DFT results

WC predicts that the neutral B interstitial in CoAl3 (Cmcm) (supercell of 24 atoms) has a density of states within about 0.4 eV of the Fermi level of 0.346 states/eV per atom.